DFT results

DFT (r2SCAN) predicts that Co substituting for Ni (site 3 of 3) in WNi7 (P-6m2) (1 in 21) has a mean density of states in a window of roughly ±0.4 eV centred on E_F of 1.283 states/eV per atom.
Experimentally, bulk CeTi2O6 (C2/m) has a band gap of 2.7 eV. HSE12 predicts that the (11-20) surface of CeTi2O6 (P-31m) (5.1 Å film) has a calculated band gap of 4.14 eV.
DFT (PBEsol) gives BaAgSbSe3 (010) (P21/m) (d_slab = 8.5 Å) a ⟨d_NN⟩ of 2.684 angstrom, a slab thickness between the outermost nuclei of 7.236 angstrom and a min. internuclear distance of 2.534 angstrom.
DFT (LDA) gives a neutral As vacancy (VAs) (site 1 of 6) in InGaAl4As6 (Cm) (36-atom simulation cell) (remark: doubtful: the moment doesn't fit the electron count, so bands are partly filled on this k-mesh) a net μ_spin per cell of 0.774 Bohr magnetons and a maximum local spin moment of 0.122 Bohr magnetons.
DFT (r2SCAN) predicts that the (100) surface of Pt4Pd4Zn (I4/mmm) (8.2 Å film) has a WF of 4.94 eV.
SCAN+rVV10 predicts that Ti6HfIn (Amm2) (remark: doubtful: it includes the strain energy of another functional's geometry) has a mixing energy relative to Ti3In and Ti3Hf in the P63/mmc structure of 53.92 meV per atom.
DFT (PBEsol) predicts that an Ir-for-Rh substitution (IrRh) in TiRhCo2 (P4/mmm) (on 1 of 8 sublattice sites) has a mean density of states in a window of roughly ±0.4 eV centred on E_F of 1.265 states/eV per atom.
DFT (r2SCAN) gives a neutral Se-on-As antisite (SeAs) (site 2 of 2) in Y4BiAs2Se (P2/m) (32-atom cell, chemical potentials of the pure elements) a formation energy of -0.30 eV.
hybrid DFT (HSE06) gives a two-dimensional crystal of WMo2S6 an electron affinity of 4.16 eV.
DFT (PBEsol) gives a neutral Au vacancy (VAu) (site 2 of 2) in MgAu6Ag (P-6m2) (24-atom cell, chemical potentials of the pure elements) (remark: doubtful) a formation energy of 0.75 eV.
hybrid DFT (HSE06) gives F substituting for O (next to 1 Hf and 2 Zr) in HfZr2TiO8 (C2/m) (1 in 24) a calculated widest gap in the density of states around E_F of 2.566 eV, a calculated energy gap between occupied and unoccupied states of 1.636 eV, a net μ_spin per cell of 1 Bohr magnetons and a maximum local spin moment of 0.767 Bohr magnetons.
DFT (r2SCAN) predicts that neutral Y on the Mn site in orthorhombic YMnAlS4 (Imma, No. 74) (28 atoms per supercell) (remark: not the ground state) has a mean density of states in a window of roughly ±0.4 eV centred on E_F of 0.098 states/eV per atom, a spin polarization near the Fermi level of -36.77 %, a net μ_spin per cell of 14.38 Bohr magnetons and a maximum local spin moment of 4.351 Bohr magnetons.